1. CoNiSi4 [R-3m], (11-20) surface, 3.8 Å film: GGA-PBE average nearest-neighbour interatomic distance 2.304 Å, height difference between the highest and lowest nuclei in the film 2.095 Å, minimum distance between any two atoms 2.291 Å
2. ordered Cd$_{0.5}$Zn$_{0.5}$Se$_{0.75}$Te$_{0.25}$ [Cm], (010) slab, 4.2 Å film: GGA-PBEsol average nearest-neighbour interatomic distance 2.448 Å, height difference between the highest and lowest nuclei in the film 3.629 Å, minimum distance between any two atoms 2.366 Å